Computed values

| Compound | Space group | System | Functional | Remark | Work function Φ [eV] |
|---|---|---|---|---|---|
| TiRuAgAl intermetallic | #119 | (100) surface, 5.6 Å thick film | DFT (r2SCAN) | - | 4.40 |
| Y2Fe3Si (yttrium iron silicide) | #194 | (10-10) surface, 4.4 Å thick film | DFT-PBEsol | - | 2.98 |
| ZrSnSSe3 | #31 | freestanding sheet, 1-layer-thick film | rev-vdW-DF2 | - | 6.06 |
| AuAg4In | Cmmm | (100) surface, 8.2 Å film | hybrid DFT (HSE06) | - | 4.29 |
| Co5Ni2 intermetallic | #12 | (001) surface, 10.8 Å thick film | vdW-DF2 | - | 4.70 |
| Nb2O2F3 | #15 | (001) surface, 8.1 Å thick film | hybrid DFT (HSE06) | - | 3.58 |
| Ir2In5 intermetallic | - | (001) surface slab, thickness t ≈ 11 Å | HISS | - | 4.14 |
| YPd2Au8 | C2/m | (100) surface, 21.6 Å film | DFT-PBEsol | - | 4.88 |
| MgLa3Al | - | (001) film, about 11 Å thick ({110} on the underlying tetragonal axes), with Lu for the outermost La | DFT-PBEsol | - | 3.52 |
| NbSnS2Se2 | C2/m | sheet, 2 layers | DFT (LDA) | - | 5.76 |
| Au4Ag7Sb (gold silver antimonide) | #12 | (110) surface, 11.2 Å thick film | r²SCAN+D3(BJ) | - | 4.52 |
| Sc2InN3 (scandium indium nitride) | #15 | (010) surface, 4.8 Å thick film | DFT-PBEsol | - | 4.30 |
| Ag3Te2 (silver telluride) | #113 | (001) surface, 15.4 Å thick film | MS-B86bl | - | 4.90 |
| LiZrPtGa | F-43m | (110) surface, 6.7 Å film | r²SCAN+rVV10 | - | 3.35 |
| Ag2CuAl2 intermetallic | #166 | (10-11) surface, 9.9 Å thick film | EV93 | - | 3.63 |
| Hf2MoPtSi2 (hafnium molybdenum platinum silicide) | #26 | (010) surface, 15.4 Å thick film | DFT-PBEsol | - | 4.33 |
| TiVMo2N4 | P3m1 | (11-20) surface, 7.0 Å film | r²SCAN+SOC | - | 3.78 |
| SrMoNiP2 (strontium molybdenum nickel phosphide) | #119 | (100) surface, 5.8 Å thick film | hybrid DFT (HSE06) | - | 3.96 |
| WMoGe2Si2 | Amm2 | (010) surface, 4.6 Å film | r²SCAN+SOC | - | 4.43 |
| BaPdP | I41md | (100) surface, 10.9 Å film | r²SCAN+SOC | - | 2.87 |
| TiMo4S8Se2 | - | neutral Se-on-Mo antisite (site 3 of 4) in a sheet, 30-atom cell | DFT (LDA) | doubtful | 5.73 |
| Co2PdNi6 intermetallic | #12 | (001) surface, 14.2 Å thick film | DFT (LDA) | - | 4.36 |
| TaWSi (tantalum tungsten silicide) | - | (010) surface slab, approximately 9 Å in thickness, {100}-oriented in the parent tetragonal frame, molybdenum in place of the outermost tantalum | DFT (LDA) | - | 4.41 |
| Ti3WIr2 intermetallic | - | (110) surface slab, thickness ≈ 9 Å, indexed as {110} in the underlying cubic cell, Ni substituted for the outermost Ir | hybrid DFT (HSE06) | - | 4.35 |
| HfCu4Zn4 intermetallic | #139 | (100) surface, 16.8 Å thick film | DFT (r2SCAN) | - | 4.68 |
| Sc2InS (scandium indium sulfide) | - | (11-20) surface slab, film thickness ~9 Å, plane indexed on the ordered lattice, Te replacing the outermost S atoms | DFT (LDA) | - | 3.38 |
| Ni2CuIn2 intermetallic | #156 | (11-20) surface, 6.3 Å thick film | r²SCAN+rVV10 | - | 4.62 |
| TiZn6 intermetallic | #166 | (0001) surface, 6.9 Å thick film | r²SCAN+rVV10 | - | 4.10 |
| Pd8Cu2In intermetallic | #12 | (100) surface, 13.2 Å thick film | r²SCAN+rVV10 | - | 4.84 |
| BaAuIn3 intermetallic | #107 | (100) surface, 9.5 Å thick film | DFT (r2SCAN) | - | 3.47 |
| SbSe2 | #166 | freestanding sheet, 1-layer-thick film | r²SCAN+rVV10 | - | 5.42 |
| LaNiSiN | #129 | (100) surface, 9.5 Å thick film | r²SCAN+rVV10 | - | 3.10 |